dissociation of adsorbed CH2CF2 into adsorbed CHCF2 and H on Rh(100) by optB88-vdW//rev-vdW-DF2 (remark: not checked against measurements) => reaction energy with each species adsorbed separately 0.04 eV